First-principles data

| Compound | Case | Method | Remark | B–Zn distance to the 4 nearest Zn neighbors [angstrom] | Radial force constant kr between B and each of its 4 nearest Zn neighbours [eV/Å²] |
|---|---|---|---|---|---|
| zinc-blende ZnSe | B_Se, -1 charge state with 2 unpaired e⁻ | DFT-PBEsol | its small supercell probably lowers the symmetry; from a small supercell, whose images affect the defect strongly | 2.09 | 5.2 |